Computed values

harmonic transition-state theory on RPBE//rev-vdW-DF2 predicts that the reaction Hacac* → acac* + H* on Ru/Si-terminated CsCl-type RuSi(110) (Hacac: acetylacetone (enol), acac: acetylacetonate) (remark: the reactant is unbound in this method, so this means little) has a log10 of the forward rate constant in s⁻¹ (200 °C) of 10.5, a log10 of the forward rate constant in s⁻¹ (300 °C) of 11.2 and a log10 of the forward rate constant in s⁻¹ (400 °C) of 11.8.

harmonic transition-state theory on RPBE//rev-vdW-DF2 gives Ir(CH2CHCH2)(ad) + O(ad) → Ir(ad) + CH2CH(CH2)O(ad) on Ir(111) (remark: the saddle is only one stage's, and another may be higher; DFT didn't follow the whole path) a log10 of the forward rate constant in s⁻¹ (200 °C, per site at unit coverages) of -10.3, a log10 of the forward rate constant in s⁻¹ (300 °C, per site at unit coverages) of -6.4, a log10 of the forward rate constant in s⁻¹ (400 °C, per site at unit coverages) of -3.6 and a log10 of the backward rate constant in s⁻¹ (300 °C, per site at unit coverages) of 7.6.

harmonic transition-state theory on rev-vdW-DF2 gives splitting of chemisorbed Al(CH3)3Cl into adsorbed Al(CH3)3 and a chlorine adatom on Al-terminated Al3Ti(110) (remark: this method missed its lab check on barriers; only an estimate, as no saddle converged) a log10 of the forward rate constant in s⁻¹ (200 °C) of 11.2, a log10 of the forward rate constant in s⁻¹ (300 °C) of 11.7, a log10 of the forward rate constant in s⁻¹ (400 °C) of 12.0 and a log10 of the backward rate constant in s⁻¹ (300 °C, per site at unit coverages) of 10.1.

harmonic transition-state theory on optB88-vdW//rev-vdW-DF2 predicts that Al(N(CH3)2)F2* → Al(N(CH3)2)F* + F* on the Al/Rh-terminated RhAl(110) surface (remark: the same calculation in rev-vdW-DF2 missed its lab check on barriers) has a log10 of the forward rate constant in s⁻¹ (200 °C) of 4.9, a log10 of the forward rate constant in s⁻¹ (300 °C) of 6.4, a log10 of the forward rate constant in s⁻¹ (400 °C) of 7.4, a log10 of the backward rate constant in s⁻¹ (300 °C, per site at unit coverages) of 10.9 and a log10 of the reaction probability per collision from the gas (300 °C) of 0.0.

harmonic transition-state theory on optB88-vdW//rev-vdW-DF2 gives the reaction Co(EtCp)* → Co* + (EtCp)* on Si-terminated CoSi2(111) (remark: the same calculation in rev-vdW-DF2 missed its lab check on barriers; no saddle was found on the path) a log10 of the forward rate constant in s⁻¹ (200 °C) of -0.8, a log10 of the forward rate constant in s⁻¹ (300 °C) of 1.8, a log10 of the forward rate constant in s⁻¹ (400 °C) of 3.7 and a log10 of the backward rate constant in s⁻¹ (300 °C, per site at unit coverages) of 10.9.

harmonic transition-state theory on optB88-vdW//rev-vdW-DF2 predicts that the reaction Sc(N(CH3)2)3* + H* → Sc(N(CH3)2)2* + HN(CH3)2* on Al/Sc-terminated Al3Sc(111) (remark: the same calculation in rev-vdW-DF2 missed its lab check on barriers; the saddle is only one stage's, and another may be higher; DFT didn't follow the whole path) has a log10 of the forward rate constant in s⁻¹ (200 °C, per site at unit coverages) of 2.2, a log10 of the forward rate constant in s⁻¹ (300 °C, per site at unit coverages) of 4.3, a log10 of the forward rate constant in s⁻¹ (400 °C, per site at unit coverages) of 5.7 and a log10 of the backward rate constant in s⁻¹ (300 °C, per site at unit coverages) of 8.5.

harmonic transition-state theory on r²SCAN+rVV10//rev-vdW-DF2 gives the dissociation of adsorbed CHC(O)CHCC(C)CC into adsorbed CCC(C)CCHC(C)O and H on Ru(10-11) (remark: the same calculation in rev-vdW-DF2 missed its lab check on barriers) a log10 of the forward rate constant in s⁻¹ (200 °C) of 7.9, a log10 of the forward rate constant in s⁻¹ (300 °C) of 9.1, a log10 of the forward rate constant in s⁻¹ (400 °C) of 9.9 and a log10 of the backward rate constant in s⁻¹ (300 °C, per site at unit coverages) of 5.5.

harmonic transition-state theory on optB88-vdW//rev-vdW-DF2 gives the reaction Co(tmeda)Cl* → CoCl* + tmeda* on Co/Si-terminated CoSi(100) precovered with 15.4 Si per nm² (1.56 nm² cell, tmeda: tetramethylethylenediamine) (remark: the same calculation in rev-vdW-DF2 missed its lab check on clean surfaces' barriers; the surface itself rearranges; an adsorbed state may be short-lived; the saddle has no imaginary mode on a rigid slab; the layer is metastable; a lower path, on which other bonds change too, may exist; DFT didn't follow the whole path; the saddle is mainly another motion than the bond's breaking) a log10 of the forward rate constant in s⁻¹ (200 °C) of 4.1, a log10 of the forward rate constant in s⁻¹ (300 °C) of 5.9 and a log10 of the forward rate constant in s⁻¹ (400 °C) of 7.2.

harmonic transition-state theory on rev-vdW-DF2 gives C2H2_ad → 2 CH_ad on Mo(111) (remark: this method missed its lab check on barriers; the saddle has no imaginary mode on a rigid slab) a log10 of the forward rate constant in s⁻¹ (200 °C) of 3.1, a log10 of the forward rate constant in s⁻¹ (300 °C) of 5.0, a log10 of the forward rate constant in s⁻¹ (400 °C) of 6.3, a log10 of the backward rate constant in s⁻¹ (300 °C, per site at unit coverages) of 5.0 and a log10 of the reaction probability per collision from the gas (300 °C) of 0.0.

harmonic transition-state theory on RPBE//rev-vdW-DF2 predicts that the dissociation of adsorbed SiClCH3 into adsorbed CH3 and SiCl on Si-terminated ZrSi2(021) (lattice parameters c < a < b) has a log10 of the forward rate constant in s⁻¹ (200 °C) of -2.4, a log10 of the forward rate constant in s⁻¹ (300 °C) of 0.2, a log10 of the forward rate constant in s⁻¹ (400 °C) of 2.0 and a log10 of the backward rate constant in s⁻¹ (300 °C, per site at unit coverages) of -4.1.

harmonic transition-state theory on RPBE//rev-vdW-DF2 predicts that CCHCHCHCC* → CCHCHCHC* + C* on Rh(111) has a log10 of the forward rate constant in s⁻¹ (200 °C) of 3.0, a log10 of the forward rate constant in s⁻¹ (300 °C) of 4.7, a log10 of the forward rate constant in s⁻¹ (400 °C) of 6.0 and a log10 of the backward rate constant in s⁻¹ (300 °C, per site at unit coverages) of 4.0.

harmonic transition-state theory on optB88-vdW//rev-vdW-DF2 predicts that the fragmentation of adsorbed C2H5 into CH3 and CH2 adspecies on Si-terminated t-WSi2(112) (remark: the same calculation in rev-vdW-DF2 missed its lab check on barriers) has a log10 of the forward rate constant in s⁻¹ (200 °C) of -13.8, a log10 of the forward rate constant in s⁻¹ (300 °C) of -9.2 and a log10 of the forward rate constant in s⁻¹ (400 °C) of -5.9.

harmonic transition-state theory on optB88-vdW//rev-vdW-DF2 predicts that the dissociation of adsorbed HCO into adsorbed CO and H on Pt(111) (remark: the same calculation in rev-vdW-DF2 missed its lab check on barriers) has a log10 of the forward rate constant in s⁻¹ (200 °C) of 9.9, a log10 of the forward rate constant in s⁻¹ (300 °C) of 10.3, a log10 of the forward rate constant in s⁻¹ (400 °C) of 10.6 and a log10 of the backward rate constant in s⁻¹ (300 °C, per site at unit coverages) of 2.3.

harmonic transition-state theory on RPBE//rev-vdW-DF2 predicts that CHCHC* dissociation into CHCC* + H* on ScSi(010) (Sc/Si termination, c < a < b setting) has a log10 of the forward rate constant in s⁻¹ (200 °C) of -3.5, a log10 of the forward rate constant in s⁻¹ (300 °C) of -0.5 and a log10 of the forward rate constant in s⁻¹ (400 °C) of 1.6.

harmonic transition-state theory on optB88-vdW//rev-vdW-DF2 gives adsorbed H2O + adsorbed I → adsorbed HI + adsorbed OH on Si-terminated NbSi2(10-12) (remark: the same calculation in rev-vdW-DF2 missed its lab check on barriers) a log10 of the forward rate constant in s⁻¹ (200 °C, per site at unit coverages) of 5.6, a log10 of the forward rate constant in s⁻¹ (300 °C, per site at unit coverages) of 6.6, a log10 of the forward rate constant in s⁻¹ (400 °C, per site at unit coverages) of 7.4 and a log10 of the backward rate constant in s⁻¹ (300 °C, per site at unit coverages) of 10.7.

harmonic transition-state theory on r²SCAN+rVV10//rev-vdW-DF2 predicts that the reaction Al(acac)(CH3)* → Al(acac)* + CH3* on Al/Co-terminated CoAl(110) (acac: acetylacetonate) (remark: the same calculation in rev-vdW-DF2 missed its lab check on barriers; the program warned about an electronic state; the slab's lower magnetic state isn't used) has a log10 of the forward rate constant in s⁻¹ (200 °C) of 8.5, a log10 of the forward rate constant in s⁻¹ (300 °C) of 9.5 and a log10 of the forward rate constant in s⁻¹ (400 °C) of 10.3.